DFT results

Ru(hfac)2(CO) adsorbed on Ru(0001) (hfac: hexafluoroacetylacetonate) was studied in RPBE//rev-vdW-DF2 (remark: the same calculation in rev-vdW-DF2 missed its lab check), where its formation energy (against Ru(s), CH4(g), H2O(g), HF(g) and H2(g)) equals 25.33 eV.
a single N2 molecule in an interstitial position in amorphous InGaZnO4 cooled from the melt at 3 K/ps (at a site beside a void where it rests at charge 0 as an N2 molecule, with N bonded to no metal, and N bonded to no metal, Fermi level at the conduction band minimum, against N2 gas) was studied in DFT (r2SCAN) (remark: a learned potential made the glass; not checked against measurements; without dispersion; one site in one model), where its formation energy (charge 0) equals 1.01 eV.
Within optB88-vdW//rev-vdW-DF2, acac adsorbed on Mo(110) (acac: acetylacetonate) (remark: the same calculation in rev-vdW-DF2 missed its lab check) is found to have a formation energy (against CH4(g), H2O(g) and H2(g)) of 2.09 eV.
Within RPBE//rev-vdW-DF2, atomic Rh adsorbed on Rh(111) precovered with 9.9 AlCl per nm² (1.01 nm² cell) (remark: the same calculation in rev-vdW-DF2 missed its lab check on clean surfaces) is found to have a formation energy (against Rh(s)) of 0.50 eV and a change in adsorption energy from the clean surface (positive if weaker) of -0.87 eV.
SiF adsorbed on the Ir(111) surface was studied in r²SCAN+rVV10//rev-vdW-DF2 (remark: the same calculation in rev-vdW-DF2 missed its lab check), where its formation energy (against HF(g), SiH4(g) and H2(g)) equals -3.64 eV.